## C6H4Cl2 in P2_1/c
r2SCAN+rVV10 results
electron effective mass along the b axis: 1.4 mₑ
me* at 4° from a: 2.9 mₑ
effective electron mass at 4° to the ab-plane normal: 13 mₑ

## ordered Cs0.4K0.6H in C2/m
r2SCAN+rVV10 results
effective mass of electrons at an angle of 12° to [10−1]: 0.50 mₑ
effective mass of electrons at an angle of 11° to [101]: 0.59 mₑ
electron effective mass along the b axis: 0.64 mₑ